* CCH2CH2C on Ir(211): RPBE//rev-vdW-DF2 (remark: the same calculation in rev-vdW-DF2 missed its lab check) ΔE_form (ref. CH4(g) and H2(g)) 4.02 eV
* ZrOsGe (P-62m), r2SCAN structure: r2SCAN + spin-orbit coupling ballistic-limit conductance per cross-sectional area, current crossing the (0001) plane 0.746 ×10¹⁵ S/m², ballistic-limit conductance per cross-sectional area, current crossing the (10-10) plane 0.230 ×10¹⁵ S/m², ballistic-limit conductance per cross-sectional area, current crossing the (11-20) plane 0.229 ×10¹⁵ S/m², ballistic-limit conductance per cross-sectional area, current crossing the (10-11) plane 0.653 ×10¹⁵ S/m²
* Y-doped wurtzite AlN with Y on 16.7% of cation sites, (0001) film, biaxial strain ε = +3%, one quasi-random cation arrangement in an Al40Y8N48 cell: r2SCAN+rVV10 (remark: this method missed its lab check) optical dielectric constant normal to the c-axis 4.78, ε∞ (E ∥ c) 4.89
* Ta(NMe2)5 adsorbed on hydroxylated monoclinic ZrO2(-111), with 4.5 bridging OH per nm², coverage 0.75 per nm², reacted: TaC10H31N5 (with H from the surface, on O): ωB97M-V//r2SCAN+rVV10 (remark: not checked against measurements; other products may be lower) reactive adsorption energy from the gas (negative if exothermic) -2.09 eV
* Si(OSiH3)2F-OSiH3 cluster model of SiO2 at the second transition state of Si–O cleavage by H3PO4(aq) with H3O⁺(aq), 3 further explicit waters, etchant at 1 mol/L, its parts already together, associative path; at this point: H transfer: ωB97M-V/SMD//B3LYP-D4 WBI(Si–O_leaving) 0.43, q_IAO(central Si) 1.93 e, leaving O atom charge (IAO) -0.88 e
* a free-standing (010) film of 6 cation layers cut from polar orthorhombic (Pca21) HfO2, polar axis c, 1×2 cell, bare: r2SCAN+rVV10 (remark: this method missed its lab check) surface relaxation of the metal-layer spacing d_1,2 compared with the bulk crystal (first layer outermost, mean of both surfaces) -3.4 %, surface relaxation of the metal-layer spacing d_2,3 compared with the bulk crystal (first layer outermost, mean of both surfaces) 0.2 %, surface relaxation of the metal-layer spacing d_3,4 compared with the bulk crystal (first layer outermost, mean of both surfaces) -0.6 %
* a-InGaZnO (In:Ga:Zn = 1:3:6), Zn atom (bonded to 4 O and 1 H; to 4 O without the defect; 2.22 Å from the defect) at an O vacancy holding one H (charge -1; as H on metal; the missing O was bonded to 2 Ga and 2 Zn; nearest metals Ga at 1.3 Å, Zn at 1.8 Å, Zn at 2.0 Å, Zn at 3.1 Å and Ga at 3.6 Å): r2SCAN (remark: such values missed their lab check; a learned potential made the glass; metals trap two of the electrons, and in HSE06 such forms are almost never as stable as charge +1; includes a lasting rearrangement of the glass) ⁶⁷Zn NMR quadrupolar coupling parameter C_Q 21.6 MHz, quadrupolar asymmetry 0.72
* fragmentation of adsorbed Ta(CH3O)5 into Ta(CH3O)4 and CH3O adspecies on Al-terminated Al3Ta(110): rev-vdW-DF2 (remark: this method missed its lab check; no saddle, as the path falls straight to the products) proposed-path barrier height above the adsorbed initial state 0.41 eV, energy of the highest point on the proposed path relative to the gas-phase reactant -2.99 eV
* Al(C2H5)F2* dissociation into AlF2* and C2H5* on the Al/Ir-terminated IrAl(110) surface: harmonic transition-state theory on RPBE//rev-vdW-DF2 (remark: the saddle has no imaginary mode on a rigid slab; an earlier saddle may be higher) log10(kf/s⁻¹) at 200 °C 8.1, log10(kf/s⁻¹) at 300 °C 8.8, log10(kf/s⁻¹) at 400 °C 9.3, log10 of the site-normalized backward rate constant in s⁻¹ at unit coverages, 300 °C 7.6, log10 of the probability of reaction per surface impingement from the gas at 300 °C 0.0
* YAl3N4 (Cm), Ru on Y's site, an ordered alloy: HSE06 (remark: less sure for a partly filled d or f shell; the host's gap may be too narrow) (2+/+) double donor level above the valence band 1.11 eV, (2+/+) double donor level below the conduction band 2.63 eV, (+/0) donor level above the valence band 2.14 eV, (+/0) donor level below the conduction band 1.60 eV, (0/−) acceptor level above the valence band 3.13 eV, (0/−) acceptor level below the conduction band 0.61 eV
* a-InGaZnO (In:Ga:Zn = 3:2:1), In atom (neighbours O at 2.08, 2.09, 2.14, 2.15 and 2.46 Å; H at 2.02 Å; nearest metal In at 3.16 Å; 2.02 Å from the defect) at an O vacancy holding one H (charge 0; as H on metal; the missing O was bonded to 3 In; nearest metals In at 2.0 Å, In at 2.3 Å, In at 2.5 Å, In at 3.0 Å and In at 3.5 Å): r2SCAN (remark: not checked against measurements; a learned potential made the glass; it may ionize in a larger cell; this method's Ga and In couplings were 30 to 70% too small in two measured radicals; the isotropic part lacks core polarization; this form is never the stable one in HSE06) a_iso(¹¹⁵In) 222 MHz, principal hyperfine parameter Aii of ¹¹⁵In (smallest in magnitude) 203 MHz, A_mid(¹¹⁵In) (hyperfine principal value of intermediate magnitude) 205 MHz, largest-magnitude principal value of the ¹¹⁵In hyperfine tensor 259 MHz
* amorphous In-Ga-Zn oxide (In:Ga:Zn = 1:1:2), O atom (bonded to 2 Ga and 1 Zn; 2.77 Å from the defect) at interstitial H (charge -1; as H on metal; nearest metals Zn at 1.6 Å, Zn at 1.9 Å, Zn at 2.6 Å, Ga at 2.8 Å and Zn at 3.2 Å): r2SCAN (remark: not checked against measurements; a learned potential made the glass; usually not the lowest form at this charge; without the cell's charged background, about 0.2 eV higher per unit of positive charge; with the core hole its sign may differ) ΔEB(O 1s, initial state) with respect to the pristine-film O average -0.30 eV, initial-state O 1s core-level shift (CLS) from the same atom's binding energy in the pristine structure -0.06 eV